Calculations on SrCoGe2O6 in C2/c with PBEsol+DMFT yield a maximum long-time d-shell magnetic moment in the paramagnetic phase of 2.885 μB and a largest instantaneous d-shell moment m_inst of 2.906 μB.
With PBEsol+DMFT, we obtain for a tin substitutional on tellurium in 1T-NbTe₂ (25% Sn substitution) a maximum long-time d-shell magnetic moment in the paramagnetic phase of 0.137 μB and a largest instantaneous d-shell moment m_inst of 1.772 μB.
With PBEsol+DMFT, we obtain for Ti₂Pt₂NiCuZn₂ in P4̄m2, #115 a maximum long-time d-shell magnetic moment in the paramagnetic phase of 0.166 μB and a largest instantaneous d-shell moment m_inst of 1.617 μB.
With PBEsol+DMFT, we obtain for a neutral chromium-site vacancy in Rb₂CrH₅ in P4/mmm, #123 (cell size N_atoms = 32) (remark: not the ground state) a maximum long-time d-shell magnetic moment in the paramagnetic phase of 3.937 μB and a largest instantaneous d-shell moment m_inst of 4.045 μB.
With PBEsol+DMFT, we obtain for a niobium substitutional on zirconium in CrTi₂ZrN₄ in P4/mmm, #123 (1 of 4 replaced) a maximum long-time d-shell magnetic moment in the paramagnetic phase of 2.531 μB and a largest instantaneous d-shell moment m_inst of 2.943 μB.
Calculations on Cd substituting for Ni in NiCr2S4 in I41/amd (1 in 4) with PBEsol+DMFT yield a maximum long-time d-shell magnetic moment in the paramagnetic phase of 2.843 μB and a largest instantaneous d-shell moment m_inst of 3.141 μB.
With PBEsol+DMFT, we obtain for a beryllium substitutional on platinum in MgAgAs-type TiPtGe (1 of 8 replaced) a maximum long-time d-shell magnetic moment in the paramagnetic phase of 0.262 μB and a largest instantaneous d-shell moment m_inst of 1.606 μB.
With PBEsol+DMFT, we obtain for antiperovskite Co₃SnC in Pm3̄m, #221 a maximum long-time d-shell magnetic moment in the paramagnetic phase of 0.303 μB and a largest instantaneous d-shell moment m_inst of 1.430 μB.
With PBEsol+DMFT, we obtain for MnNi₅AlGa in Fmm2, #42 a maximum long-time d-shell magnetic moment in the paramagnetic phase of 3.528 μB and a largest instantaneous d-shell moment m_inst of 3.689 μB.
Calculations on a (110)-oriented surface of Fe₃Pt₂Ni in P4/mmm, #123 (5.6 Å slab) with PBEsol+DMFT yield a maximum long-time d-shell magnetic moment in the paramagnetic phase of 2.846 μB and a largest instantaneous d-shell moment m_inst of 2.984 μB.
With PBEsol+DMFT, we obtain for a neutral molybdenum-site vacancy (next to 3 S and 3 Se) in MoVS₃Se in P3m1, #156 (cell size N_atoms = 36) a maximum long-time d-shell magnetic moment in the paramagnetic phase of 0.509 μB and a largest instantaneous d-shell moment m_inst of 1.832 μB.
Calculations on a (100)-oriented surface of HfCrN in P4/nmm, #129 (4.6 Å slab) with PBEsol+DMFT yield a maximum long-time d-shell magnetic moment in the paramagnetic phase of 2.662 μB and a largest instantaneous d-shell moment m_inst of 3.209 μB.
Calculations on a (100)-oriented surface of Co₃Pt₄Ni in I4/mmm, #139 (5.7 Å slab) with PBEsol+DMFT yield a maximum long-time d-shell magnetic moment in the paramagnetic phase of 1.885 μB and a largest instantaneous d-shell moment m_inst of 2.011 μB.
Calculations on ScFe₂CP in Cmcm, #63 with PBEsol+DMFT yield a maximum long-time d-shell magnetic moment in the paramagnetic phase of 0.172 μB and a largest instantaneous d-shell moment m_inst of 1.687 μB.
Calculations on a (101)-oriented surface of CrN in I4/m, #87 (8.5 Å slab) with PBEsol+DMFT yield a maximum long-time d-shell magnetic moment in the paramagnetic phase of 2.247 μB and a largest instantaneous d-shell moment m_inst of 2.770 μB.
With PBEsol+DMFT, we obtain for ordered Mn₈Si₀.₅Ge₀.₅ in C2/m, #12 a maximum long-time d-shell magnetic moment in the paramagnetic phase of 0.610 μB, a largest instantaneous d-shell moment m_inst of 2.119 μB and a quasiparticle mass renormalization of 1.745.
With PBEsol+DMFT, we obtain for CrRu₂Zn in P4/mmm, #123 a maximum long-time d-shell magnetic moment in the paramagnetic phase of 0.586 μB and a largest instantaneous d-shell moment m_inst of 2.043 μB.
Calculations on LiAg₃Ru₂O₆ in C2/m, #12 with PBEsol+DMFT yield a maximum long-time d-shell magnetic moment in the paramagnetic phase of 1.603 μB and a largest instantaneous d-shell moment m_inst of 2.018 μB.
Calculations on a cadmium substitutional on manganese in MnZn₂WO₆ in R3, #146 (1 of 4 replaced) with PBEsol+DMFT (remark: not the ground state) yield a maximum long-time d-shell magnetic moment in the paramagnetic phase of 4.798 μB and a largest instantaneous d-shell moment m_inst of 4.819 μB.
Calculations on a platinum substitutional on palladium in Y₂RhPd in P4/mmm, #123 (1 of 8 replaced) with PBEsol+DMFT yield a maximum long-time d-shell magnetic moment in the paramagnetic phase of 0.081 μB and a largest instantaneous d-shell moment m_inst of 1.183 μB.
With PBEsol+DMFT, we obtain for Pt2Pd in I4/mmm a maximum long-time d-shell magnetic moment in the paramagnetic phase of 0.086 μB, a largest instantaneous d-shell moment m_inst of 0.769 μB and a quasiparticle mass renormalization of 1.042.
With PBEsol+DMFT, we obtain for LaCo₂Pt₂Si in Cmmm, #65 a maximum long-time d-shell magnetic moment in the paramagnetic phase of 0.575 μB, a largest instantaneous d-shell moment m_inst of 1.488 μB and a quasiparticle mass renormalization of 1.905.
With PBEsol+DMFT, we obtain for a molybdenum substitutional on zinc in stannite-type Cu₂ZnSiTe₄ (1 of 4 replaced) a maximum long-time d-shell magnetic moment in the paramagnetic phase of 1.777 μB and a largest instantaneous d-shell moment m_inst of 2.378 μB.
With PBEsol+DMFT, we obtain for Ni₂PbPtO₆ in R3, #146 a maximum long-time d-shell magnetic moment in the paramagnetic phase of 1.814 μB and a largest instantaneous d-shell moment m_inst of 1.876 μB.